First-principles data

1. hexagonal Ni3In2Au in P6/mmm: r²SCAN ρ × λ parallel to the c axis 7.357 10⁻¹⁶ Ω m²
2. trigonal Sn3Sb2 in P-3m1: PBEsol ρ × λ parallel to the c axis 15.24 10⁻¹⁶ Ω m²
3. tetragonal LuTiSi in P4/nmm, lattice fixed to that of LuTiGe: PBEsol ρ × λ parallel to the c axis 38.91 10⁻¹⁶ Ω m²
4. tetragonal BaCuGaGe2 in I-4m2: PBEsol ρ × λ parallel to the c axis 39.97 10⁻¹⁶ Ω m²
5. Ag2La3In in P4/mmm: PBEsol ρ × λ parallel to the c axis 16.68 10⁻¹⁶ Ω m², Poisson's ratio (Voigt–Reuss–Hill average) 0.387, longitudinal sound speed in the polycrystalline material 3.138 km/s, speed of sound (shear waves, polycrystal) 1.350 km/s, θD from the mean sound velocity 150.6 K
6. tetragonal AgSc4Zr in P4/mmm: r²SCAN ρ × λ parallel to the c axis 26.56 10⁻¹⁶ Ω m²
7. tetragonal Zn2RhCu in P4mm: PBEsol ρ × λ parallel to the c axis 11.34 10⁻¹⁶ Ω m²
8. trigonal SrAu2AgAl2 in P-3m1: r²SCAN ρ × λ parallel to the c axis 122.9 10⁻¹⁶ Ω m²
9. trigonal SrMgZn2Al2 in P-3m1: r²SCAN ρ × λ parallel to the c axis 19.22 10⁻¹⁶ Ω m²
10. tetragonal CaRu2Sb2 in I4/mmm, lattice fixed to that of LaRu2Sb2: r²SCAN ρ × λ parallel to the c axis 16.93 10⁻¹⁶ Ω m²
11. tetragonal YAgCuSi2 in I-4m2: r²SCAN ρ × λ parallel to the c axis 19.95 10⁻¹⁶ Ω m²
12. trigonal RuIrNiAl3 in P3m1, lattice fixed to that of RuCoNiAl3: r²SCAN ρ × λ parallel to the c axis 15.23 10⁻¹⁶ Ω m²
13. tetragonal BaCaLa2Au in P4/mmm: r²SCAN ρ × λ parallel to the c axis 22.29 10⁻¹⁶ Ω m²
14. tetragonal BaMgAu2Ga in I-4m2: r²SCAN ρ × λ parallel to the c axis 30.89 10⁻¹⁶ Ω m²
15. tetragonal ScAlGe in I4/mmm: r²SCAN ρ × λ parallel to the c axis 15.23 10⁻¹⁶ Ω m²
16. tetragonal MgScHf in P4/nmm: r²SCAN ρ × λ parallel to the c axis 70.85 10⁻¹⁶ Ω m²
17. tetragonal W4Cu in I4/m: PBEsol ρ × λ parallel to the c axis 7.234 10⁻¹⁶ Ω m², Poisson's ratio (Voigt–Reuss–Hill average) 0.363, longitudinal sound speed in the polycrystalline material 4.719 km/s, speed of sound (shear waves, polycrystal) 2.190 km/s, θD from the mean sound velocity 297.5 K
18. trigonal CaIn2Sn2 in P-3m1, lattice fixed to that of CaIn2Ge2: PBEsol ρ × λ parallel to the c axis 59.17 10⁻¹⁶ Ω m²
19. trigonal AgAsSe in P-3m1: r²SCAN ρ × λ parallel to the c axis 58.86 10⁻¹⁶ Ω m²
20. trigonal Ag2LaAs2 in P-3m1: r²SCAN ρ × λ parallel to the c axis 14.92 10⁻¹⁶ Ω m²
21. hexagonal Y2S in P63mc, lattice fixed to that of Sc2S: PBEsol ρ × λ parallel to the c axis 45.96 10⁻¹⁶ Ω m²
22. tetragonal CaNiGe in P4/nmm: r²SCAN ρ × λ parallel to the c axis 28.74 10⁻¹⁶ Ω m²
23. tetragonal NiCuAs in P4/nmm, lattice fixed to that of NiZnAs: PBEsol ρ × λ parallel to the c axis 9.457 10⁻¹⁶ Ω m²
24. hexagonal BaPt3B2 in P6/mmm, lattice fixed to that of BaRh3B2: PBEsol ρ × λ parallel to the c axis 9.673 10⁻¹⁶ Ω m²
25. hexagonal TaZn5 in P-62m: r²SCAN ρ × λ parallel to the c axis 21.26 10⁻¹⁶ Ω m²
26. tetragonal Mg3PdZn2 in P4/mmm: r²SCAN ρ × λ parallel to the c axis 12.40 10⁻¹⁶ Ω m²
27. tetragonal Ag2In2SnSb in P-4m2: r²SCAN ρ × λ parallel to the c axis 13.46 10⁻¹⁶ Ω m²
28. rhombohedral Ta2RuAl3 in R-3m: r²SCAN ρ × λ parallel to the c axis 16.19 10⁻¹⁶ Ω m²
29. rhombohedral Ge3C in R3m: PBEsol ρ × λ parallel to the c axis 113.6 10⁻¹⁶ Ω m², Poisson's ratio (Voigt–Reuss–Hill average) 0.270, Vickers hardness predicted by an empirical model 7.462 GPa, longitudinal sound speed in the polycrystalline material 5.297 km/s, speed of sound (shear waves, polycrystal) 2.975 km/s, θD from the mean sound velocity 382.6 K
30. trigonal TaNi2P2 in P-3m1: r2SCAN+rVV10 ρ × λ parallel to the c axis 8.498 10⁻¹⁶ Ω m²
31. hexagonal Sr2PdGa3 in P-6m2: r²SCAN ρ × λ parallel to the c axis 28.06 10⁻¹⁶ Ω m²
32. tetragonal BaAuInGe2 in I4mm, lattice fixed to that of BaAuAlGe2: PBEsol ρ × λ parallel to the c axis 24.72 10⁻¹⁶ Ω m²